First-principles data

With r2SCAN, we obtain for GaAuCu2Se4 (I-42m) a D(E) averaged from about 0.2 eV below to about 0.2 eV above EF of 0.622 states/eV per atom. With r2SCAN+SOC, we obtain for Ta5TiGe3 (R3) (-0.8% biaxial strain in the (0001) plane) a D(E) averaged from about 0.2 eV below to about 0.2 eV above EF of 0.419 states/eV per atom. Calculations on CrTi2 (I4/mmm) (-1.5% biaxial strain in the (001) plane) with LDA yield a D(E) averaged from about 0.2 eV below to about 0.2 eV above EF of 1.710 states/eV per atom, a Fermi velocity averaged over the Fermi surface of 2.528 10⁵ m/s, a total energy per atom referenced to zero strain of 6.092 meV/atom and an average in-plane normal stress (+ tensile, − compressive) of -3.931 GPa. Calculations on SnCd2PbS4 (Pmmm) with PBEsol yield a D(E) averaged from about 0.2 eV below to about 0.2 eV above EF of 0.168 states/eV per atom. Calculations on FeMnNbSc (P42/mmc) (+4.5% biaxial strain in the (001) plane) with LDA (VWN) yield a D(E) averaged from about 0.2 eV below to about 0.2 eV above EF of 1.021 states/eV per atom, a spin polarisation in the vicinity of the Fermi level of -37.41 % and a maximum local spin moment of 0.426 μB. With HSE06, we obtain for Pd2LaGeSb (P4/nmm) a D(E) averaged from about 0.2 eV below to about 0.2 eV above EF of 0.336 states/eV per atom. Calculations on Hg2MgS3 (P-3m1) (on the lattice of MgHg2Se3) with SCAN+rVV10 (remark: doubtful: the average over energy may be far from the value at the Fermi level itself, and can even change the other way) yield a D(E) averaged from about 0.2 eV below to about 0.2 eV above EF of 0.370 states/eV per atom. With TASK, we obtain for In3Se4 (R-3m) a D(E) averaged from about 0.2 eV below to about 0.2 eV above EF of 0.138 states/eV per atom. With WC, we obtain for Mo4Ta2Ti (C2/m) a D(E) averaged from about 0.2 eV below to about 0.2 eV above EF of 0.738 states/eV per atom. With r2SCAN+rVV10, we obtain for NbHgI4 (C2/m) a D(E) averaged from about 0.2 eV below to about 0.2 eV above EF of 0.443 states/eV per atom. With LDA, we obtain for Pb4SiC5 (R3m) a D(E) averaged from about 0.2 eV below to about 0.2 eV above EF of 0.395 states/eV per atom. Calculations on nickel germanide (C2/m) with r2SCAN yield a D(E) averaged from about 0.2 eV below to about 0.2 eV above EF of 0.366 states/eV per atom, a Fermi velocity averaged over the Fermi surface of 6.045 10⁵ m/s and a ΔE relative to P213 of -40.22 meV/atom. With HSE06, we obtain for Ru2CoNi2Al3 (R3m) (+3% uniaxial strain along [1-100], other dimensions held) (remark: doubtful: the cells may be in different spin or electronic states, so their differences needn't come from the stated change) a D(E) averaged from about 0.2 eV below to about 0.2 eV above EF of 0.244 states/eV per atom, a spin polarisation in the vicinity of the Fermi level of 0.54 % and a maximum local spin moment of 2.382 μB. Calculations on Ti2SnN (P63/mmc) with AM05 yield a D(E) averaged from about 0.2 eV below to about 0.2 eV above EF of 0.734 states/eV per atom. With SOGGA, we obtain for RhZr (Cmmm) a D(E) averaged from about 0.2 eV below to about 0.2 eV above EF of 0.903 states/eV per atom and a Fermi velocity averaged over the Fermi surface of 4.660 10⁵ m/s. Calculations on MnAuS2 (P2/c) with r2SCAN (remark: doubtful: it relaxed to a cell whose proportions differ from the given one's by over 8%) yield a D(E) averaged from about 0.2 eV below to about 0.2 eV above EF of 0.336 states/eV per atom, a spin polarisation in the vicinity of the Fermi level of 99.72 % and a maximum local spin moment of 3.942 μB. Calculations on Al4Ni3Ru2W (P4mm) with r2SCAN yield a D(E) averaged from about 0.2 eV below to about 0.2 eV above EF of 0.586 states/eV per atom. Calculations on Cd3Au2Sc2 (R-3m) with MS-B86bl yield a D(E) averaged from about 0.2 eV below to about 0.2 eV above EF of 0.416 states/eV per atom. Calculations on FeCo4In5 (P4/mmm) with OFR2 yield a D(E) averaged from about 0.2 eV below to about 0.2 eV above EF of 0.680 states/eV per atom, a spin polarisation in the vicinity of the Fermi level of -18.53 % and a maximum local spin moment of 2.600 μB. Calculations on Ge3S4Te2 (P3m1) (+0.5% biaxial strain in the (0001) plane) with r2SCAN+D3(BJ) yield a D(E) averaged from about 0.2 eV below to about 0.2 eV above EF of 0.482 states/eV per atom, a total energy per atom referenced to zero strain of 0.525 meV/atom and an average in-plane normal stress (+ tensile, − compressive) of 0.805 GPa. With OFR2, we obtain for As4Te3 (R-3m) (+1.6% biaxial strain in the (0001) plane) a D(E) averaged from about 0.2 eV below to about 0.2 eV above EF of 0.068 states/eV per atom. With optB88-vdW, we obtain for dinickel germanide (P63/mmc) a D(E) averaged from about 0.2 eV below to about 0.2 eV above EF of 0.661 states/eV per atom. Calculations on ordered CdS0.2Se0.6Te0.2 (I4mm) with PBEsol yield a D(E) averaged from about 0.2 eV below to about 0.2 eV above EF of 0.215 states/eV per atom. With r2SCAN+rVV10, we obtain for Mn3Cr3Ge2 (R32) a D(E) averaged from about 0.2 eV below to about 0.2 eV above EF of 0.997 states/eV per atom.